DFT results

tetragonal KLi3H8N4 in I-4, No. 82 was studied in DFT (PBEsol), where its electron effective mass m* equals 0.56 m0.